spline MEAM (force field) gives hexagonal diamond Si ((0001) plane strained biaxially by +2%) an energy relative to the unstrained structure of 11.17 meV/atom and a mean in-plane stress σ_∥ (positive = tensile) of 4.510 GPa.
PET-OMAD-S+D3(BJ) (machine-learned potential) predicts that orthorhombic LiC (Immm) ((001) plane strained biaxially by -0.8%) has an energy relative to the unstrained structure of 0.583 meV/atom and a mean in-plane stress σ_∥ (positive = tensile) of -1.097 GPa.